How well do first-principles methods describe Cl (Cmce)?

Debye temperature. Calculations give 192 K with r2SCAN+rVV10. Experiment gives 115 K (solid, calorimetric, fit at T near theta/2) and 116 K (solid).

Density. Calculations give 2.034 g/cm³ with PBE+D3(BJ), 2.23 g/cm³ with r2SCAN+D3, 2.28 g/cm³ with rev-vdW-DF2, 1.865 g/cm³ with HSE06+D3, 2.3 g/cm³ with r2SCAN+rVV10 and 2.25 g/cm³ with r2SCAN+D3(BJ). Experiment gives 2.09 g/cm³ (solid, 113 K, macroscopic).

Cohesive energy. Calculations give 1.43 eV/atom with diffusion Monte Carlo on cohesion (with LDA's fixed nodes) and 1.52 eV/atom with r2SCAN+rVV10. Measurements give 1.4 eV per atom (solid, at melting point) and 1.39 eV per atom (solid, heat of atomization at melting point).